Zn and V co-doped wurtzite AlN (16.7% and 8.33% of cation sites, respectively), fully relaxed, one Al36Zn8V4N48 SQS, lowest unconstrained polarization switching pathway found for 48 f.u.; DFT-LDA (remark: not checked against measurements); switching barrier 89.4 meV per formula unit
gas-phase dissociation ZnMe(O2CH) → Zn(O2CH) + CH3; r2SCAN-D4//ωB97X-D3(BJ) (remark: not checked against measurements); bond dissociation energy at 0 K 2.91 eV
reaction 3 NiCp(NO)(g) + AlCl3(g) + 21/2 H2(g) → Ni3Al(s) + 3 CpH(g) + 3 HCl(g) + 3 NH3(g) + 3 H2O(g); rev-vdW-DF2 (remark: this method missed its lab check, putting depositions too far uphill); electronic reaction energy -8.31 eV; reaction free energy with each gas at 1 bar (200 °C) -5.97 eV; reaction free energy with each gas at 1 bar (300 °C) -5.82 eV; reaction free energy with each gas at 1 bar (400 °C) -5.63 eV
5-layer stack of InSe in AbbA CaaC AbbA CaaC AbbA stacking, atomic planes listed from the bottom, A/B/C for anions and a/b/c for cations; optB86b-vdW (remark: not checked against measurements); mean electrostatic potential at layer 2's atoms minus layer 1's (from the bottom) 30.6 mV; mean electrostatic potential at layer 3's atoms minus layer 2's (from the bottom) -9.3 mV; mean electrostatic potential at layer 4's atoms minus layer 3's (from the bottom) 9.3 mV; mean electrostatic potential at layer 5's atoms minus layer 4's (from the bottom) -30.6 mV
hydrogen atom replacing sulfur in a free-standing 2H-WS2 monolayer; rev-vdW-DF2 (remark: a lower bound, as the guest's own compounds aren't counted; not checked against measurements); formation energy when neutral (W-rich, with H from H2 gas) 1.64 eV; formation energy when neutral (S-rich, with H from H2 gas) 2.89 eV
beta-Si3N4, Mg_Si, overall spin moment 2 μB when the defect charge is 0, 1 μB when it is -1; HISS (remark: this method missed its lab check); transition level above valence band (0/-1) 0.98 eV; transition level below conduction band (0/-1) 5.64 eV
otherwise H-terminated GaN(0001), reaction NH3(g) + CH3* → NH2* + CH4(g) (exchange with a surface group; the molecule's H atom bonds to the surface group's C atom, and the rest of the molecule stays on the surface) at a surface In atom next to Ga, three-quarters of the surface atoms H-terminated, an adjacent Ga among them, A = 1.05 nm² per cell; transition-state theory on ωB97M-V//r2SCAN+rVV10 (remark: not checked against measurements); log10 of the rate of crossing the barrier in s⁻¹ (from the gas at 1 Torr, per free site, 700 °C) 3.1; log10 of the rate of crossing the barrier in s⁻¹ (from the gas at 1 Torr, per free site, 900 °C) 2.9; log10 of the rate of crossing the barrier in s⁻¹ (from the gas at 1 Torr, per free site, 1100 °C) 2.8; log10 of the rate constant of crossing the barrier in s⁻¹ (from the adsorbed state, 700 °C) 5.0; log10 of the rate constant of crossing the barrier in s⁻¹ (from the adsorbed state, 900 °C) 6.3; log10 of the rate constant of crossing the barrier in s⁻¹ (from the adsorbed state, 1100 °C) 7.3
manganese at the symmetric [-111] tilt boundary Σ7 (321) of fcc rhodium, occupying Rh lattice sites, 3.7 solutes per nm²; LDA + Landauer transport (remark: the same calculation in r2SCAN missed its lab check on pure metals' clean boundaries; what a magnetic solute adds depends strongly on the functional; may not be converged); specific resistance added to the clean boundary's 0.098 fΩ m²; specific resistance 0.603 fΩ m²; mean electron reflection probability 58.1 %; Landauer conductance per area 0.9630 ×10¹⁵ S/m²
epitaxial Ru film lattice-matched in plane to bare Ta-terminated θ-TaN(0001); RPBE (remark: the same calculation in r2SCAN+rVV10 missed its lab check on wetting); energy per atom to add monolayer 1 from the unstrained bulk metal (negative if it wets) -0.44 eV; energy per atom to add monolayer 2 from the unstrained bulk metal 0.52 eV; energy per atom to add monolayer 3 from the unstrained bulk metal 0.21 eV; change in surface energy from the first monolayer, against the bulk metal -0.94 J/m²; binding energy per atom of the first monolayer against free atoms (positive if bound) 6.41 eV
the gas-phase silylation Ir(CH2CHCH2)(CO)3 + SiH4 → Ir(SiH3)(CO)3 + CH3CHCH2; transition-state theory with Eckart tunneling on ωB97M-V//ωB97X-D3(BJ) (remark: not checked against measurements; part of the path wasn't followed, so the barrier may be higher; one step's saddle wasn't found in DFT); log10 of the rate constant in cm³ molecule⁻¹ s⁻¹ (100 °C, high-pressure limit) -21.0; log10 of the rate constant in cm³ molecule⁻¹ s⁻¹ (200 °C, high-pressure limit) -19.3; log10 of the rate constant in cm³ molecule⁻¹ s⁻¹ (300 °C, high-pressure limit) -18.1; log10 of the rate constant in cm³ molecule⁻¹ s⁻¹ (400 °C, high-pressure limit) -17.3
wurtzite GaN, Fe_Ga-H_i associate, charge 0, spin 2, about Cs symmetry, nucleus: Ga with 4 N at 1.92 to 1.96 Å, 3.25 Å from the atom with the most spin, mean of 2 alike; PBEsol on HSE06 geometries; quadrupole coupling eQVzz/h of ⁶⁹Ga -4.58 MHz; net spin on the atom (in its Voronoi cell) 0.014 electrons
monoclinic HfO2 (space group P21/c, monoclinic), C_O-H_i associate, charge 0, spin 1/2, on the O site with 3 Hf at a mean 2.08 Å, about C1 symmetry, nucleus: O with 3 Hf at 2.05 to 2.13 Å, 2.86 Å from the atom with the most spin; DD-PBE0 on HSE06 geometries (remark: this charge is never the stable one); isotropic ¹⁷O hyperfine coupling a -11.8 MHz; axial ¹⁷O hyperfine coupling b (A∥ = a + 2b) -5.07 MHz; quadrupole coupling eQVzz/h of ¹⁷O -0.75 MHz; net spin on the atom (in its Voronoi cell) 0.035 electrons
gaseous PtH2⁻, doublet, anion of: platinum dihydride; ωB97X-D3(BJ); Hirshfeld charge on the Pt atom -0.57 e; Hirshfeld charge on each H atom -0.22 e; Hirshfeld spin population on the Pt atom 0.78; Hirshfeld spin population on each H atom 0.11
RhSi (space group P213, cubic), Si randomly substituted for Rh, concentration 12% on the rhodium sublattice, 6.2 per 100 sites overall, frozen ions, orientationally averaged; LDA + Kubo-Greenwood on PBEsol geometries (remark: not checked against measurements; may be somewhat high, as the method gives the perfect crystal a resistivity too; the host has few or slow carriers, so it may be off severalfold; the lattice partly rebuilt itself on relaxing; a cell changed shape, which a film might not allow; not fully relaxed); residual resistivity 280 μΩ cm; residual resistivity per defect concentration 45 μΩ cm per % of sites
CH on Si-terminated tetragonal MoSi2(112) with 7.3 preadsorbed Si atoms/nm², A = 1.24 nm²; RPBE//rev-vdW-DF2 (remark: the same calculation in rev-vdW-DF2 missed its lab check on clean surfaces; the search may have missed a lower arrangement of the layer); formation energy (against CH4(g) and H2(g)) 1.54 eV
a-Al2O3 (7.2 OH/nm²), reaction SiMe2(NMe2)2 → SiMe2(NMe2)* + NMe2* (SiMe2(NMe2)2 = bis(dimethylamino)dimethylsilane), 1.11 nm² surface unit cell, gas-phase pressure of 10 Pa; transition-state theory on optB88-vdW//r2SCAN+rVV10 (remark: r2SCAN+rVV10 missed its lab check on sticking probabilities; one patch of a glass that a learned potential made; other bonds change too; the saddle covers only part of the step; the slab has a lower form; with estimated vibrations); log10 of the rate constant of the reaction from the adsorbed state in s⁻¹ (250 °C) -5.2
Cu (space group Fm-3m, cubic), step running along the [1-12] direction on the (110) facet, one atomic layer in height, derived from (7 5 -1) without reconstruction, steps separated by terraces of width 6.2 Å; GGA-PBEsol (remark: the same calculation in r2SCAN+rVV10 missed its lab check); step formation energy per period 172 meV; step formation energy per length 39.5 meV/Å
amorphous phase of InGaZnO4 (270 K/ps quench), Ga atom (bonded to 4 O at 1.84 to 1.89 Å), no defects, quench #8; LAK on r2SCAN geometries (remark: such values missed their lab check; a learned potential made the glass); quadrupole coupling C_Q of ⁷¹Ga 17.4 MHz
gas-phase ion-pair formation e⁻ + Mo(NtBu)(NMe2)2 → Mo(NMe2)2⁻ + NtBu⁺ (rearranged) + e⁻; r2SCAN-D4//ωB97X-D3(BJ) (remark: not checked against measurements; the double hybrid and the other functionals disagree; a ground state's spin is unsure); thermochemical threshold energy at 0 K 10.09 eV
decomposition of chemisorbed or physisorbed AlH2Cl to surface-bound AlH2 and Cl on Al/Rh-terminated RhAl(110); r2SCAN+rVV10//rev-vdW-DF2 (remark: this method puts whole depositions too far uphill); reaction energy (each species adsorbed separately) 0.64 eV
Ru(0001), with a quarter layer of O in hcp hollows (2×2), surface Ru atom (bonded to H and 9 Ru; 1.2 Å below the adsorbate-free surface's top heavy atom) beside the adsorbed product of the step ZnEt2 → ZnEt* + Et*, coverage 0.99 per nm²; r2SCAN+rVV10 (remark: the product may have lower forms); bond length Ru-H 2.06 Å; shortest bond length Ru-Ru 2.57 Å; longest bond length Ru-Ru 2.72 Å
I atom elimination from NbI3 upon gas-phase electron capture to leave the NbI2⁻ anion; r2SCAN-D4//ωB97X-D3(BJ) (remark: not checked against measurements; includes a large, rough spin-orbit shift); thermochemical threshold energy at 0 K 1.03 eV
periodic bulk crystal of InF3 (space group R-3c), etch reaction InF3(s) + HCl(g) → InF2Cl(g) + HF(g); HSE06-D3(BJ)//r2SCAN+rVV10 (remark: only r2SCAN+rVV10 has a lab check's verdict); overall reaction energy per atom removed 2.60 eV
the reaction CHCHC* → CHC* + CH* on Si-terminated tetragonal WSi2(112); harmonic transition-state theory on optB88-vdW//rev-vdW-DF2 (remark: the same calculation in rev-vdW-DF2 missed its lab check on barriers; the surface itself rearranges; a much lower path may exist); log10 of the backward rate constant in s⁻¹ (300 °C, per site at unit coverages) -5.6